Simulation summary

| formula | symmetry | case | method | result |
|---|---|---|---|---|
| GeSiO4 | I-4 | +1.5% biaxial strain in the (001) plane | DFT (LDA) | strain energy E_s 0.693 meV atom⁻¹; direction-averaged in-plane stress σ_ip (positive for tension) 0.527 GPa |
| 10H-ZnS | P63mc | -1.2% uniaxial strain along [0001] | DFT-PBE | strain energy E_s 1.037 meV atom⁻¹; applied uniaxial stress (σ > 0 for tension) -1.372 GPa |
| Cu2S3SeSnZn | #1 | [010] axis strained uniaxially by +3.6% | DFT-r2SCAN | strain energy E_s 4.405 meV atom⁻¹; applied uniaxial stress (σ > 0 for tension) 1.980 GPa |
| alpha-GeSe | Pnma | -4.5% uniaxial strain along [001], other dimensions held | rev-vdW-DF2 | strain energy E_s 6.675 meV atom⁻¹; applied uniaxial stress (σ > 0 for tension) -2.116 GPa |
| ordered MoS1.5Se0.5 | - | two-dimensional (2D) nanosheet, isotropic in-plane strain of +2% | Stillinger-Weber (force field) | strain energy E_s 8.895 meV atom⁻¹; average in-plane stress σ_2D (+ tensile, − compressive) 2.334 N/m |
| Ni5Te8 | P-3m1 | +0.8% biaxial strain in the (11-20) plane | PET-OMat-S (machine-learned potential) | strain energy E_s 0.853 meV atom⁻¹; direction-averaged in-plane stress σ_ip (positive for tension) 0.782 GPa |
| AsGa6P2Sb3 | #6 | -0.8% isotropic strain within the (001) plane | PET-MAD-S 1.6 (machine-learned potential) | strain energy E_s 1.317 meV atom⁻¹; direction-averaged in-plane stress σ_ip (positive for tension) -1.086 GPa |
| GeN2OSi | #8 | under uniaxial strain of +3% in the [010] direction, other dimensions fixed | MACE-MPA-0 (machine-learned potential) | strain energy E_s 9.189 meV atom⁻¹; applied uniaxial stress (σ > 0 for tension) 7.502 GPa |
| 4H-Ag | #194 | shear strain of +3% between the [0001] and [11-20] directions | PET-OMAD-S (machine-learned potential) | strain energy E_s 1.841 meV atom⁻¹; shear stress 1.129 GPa |
| ordered Sc0.25Ga0.5Al0.25N | #111 | +0.5% isotropic strain within the (001) plane | PET-OMAD-S (machine-learned potential) | strain energy E_s 0.412 meV atom⁻¹; direction-averaged in-plane stress σ_ip (positive for tension) 1.074 GPa |
| GePd6Si2 | #174 | [0001] axis strained uniaxially by -1% | DFT-PBE | strain energy E_s 0.343 meV atom⁻¹; applied uniaxial stress (σ > 0 for tension) -0.644 GPa |
| AlGaInO6Sc | #146 | +1.5% isotropic strain within the (0001) plane | PET-OMAD-S (machine-learned potential) | strain energy E_s 5.904 meV atom⁻¹; direction-averaged in-plane stress σ_ip (positive for tension) 6.011 GPa |
| wurtzite InN | - | +2% isotropic strain within the (0001) plane | DFT-PBEsol | strain energy E_s 8.807 meV atom⁻¹; direction-averaged in-plane stress σ_ip (positive for tension) 4.750 GPa |
| ordered In0.25Al0.75P0.25As0.75 | #6 | [001] axis strained uniaxially by -0.8% | PET-OMat-S (machine-learned potential) | strain energy E_s 0.439 meV atom⁻¹; applied uniaxial stress (σ > 0 for tension) -0.742 GPa |
| Cd6S3Se2Te | #8 | +0.5% isotropic strain within the (001) plane | MACE-MPA-0 (machine-learned potential) | strain energy E_s 0.253 meV atom⁻¹; direction-averaged in-plane stress σ_ip (positive for tension) 0.278 GPa |
| delafossite CuRhO2 | R-3m | +0.75% shear strain between [0001] and [1-100] | DFT-PBEsol | strain energy E_s 0.055 meV atom⁻¹; shear stress 0.202 GPa |